At the DFT-PBE level, CoNiGeSi (space group Pmn2₁, #31) (2 + 2 superlattice) shows a density of states within about 0.4 eV of the Fermi level of 0.450 states/eV per atom.
According to DFT-PBEsol, Co4Mn2TiSb (space group P4/mmm) (1 + 1 superlattice) has a density of states within about 0.4 eV of the Fermi level of 0.445 states/eV per atom, a spin polarisation near the Fermi level of 23.84 % and a largest spin moment on one atom of 3.407 μB.
At the r2SCAN+rVV10 level, ordered NiSe₀.₅S₀.₅ (space group P3̄m1, #164) (2 + 2 superlattice) shows a density of states within about 0.4 eV of the Fermi level of 0.717 states/eV per atom.
At the DFT-PBE level, TaAsP (space group Pmmn) (2 + 2 superlattice) shows a density of states within about 0.4 eV of the Fermi level of 0.440 states/eV per atom.
At the DFT (LDA) level, Ta₂Nb₄C₃N₃ (space group Pm, #6) (1 + 1 superlattice) shows a density of states within about 0.4 eV of the Fermi level of 0.527 states/eV per atom.
At the DFT-r2SCAN level, PtNiSiGe (space group Pm) (1 + 1 superlattice) shows a density of states within about 0.4 eV of the Fermi level of 0.266 states/eV per atom.
According to DFT-PBEsol, TaW₂ (space group Fmmm, #69) has a density of states within about 0.4 eV of the Fermi level of 0.477 states/eV per atom.
At the WC level, SrPt₂ (space group Fd3̄m, #227) (remark: doubtful) shows a density of states within about 0.4 eV of the Fermi level of 0.560 states/eV per atom.
At the DFT (LDA) level, ordered NiGe₀.₅Si₀.₅ (space group Pmc2₁, #26) shows a density of states within about 0.4 eV of the Fermi level of 0.301 states/eV per atom.
According to WC, B2 MgAu (space group Pm3̄m, #221) has a density of states within about 0.4 eV of the Fermi level of 0.274 states/eV per atom.
At the PBEsol+SOC level, tantalum carbide (space group P6₃mc, #186) shows a density of states within about 0.4 eV of the Fermi level of 0.358 states/eV per atom.
According to DFT (LDA), CoCuP4 (space group P-1) has a density of states within about 0.4 eV of the Fermi level of 0.203 states/eV per atom.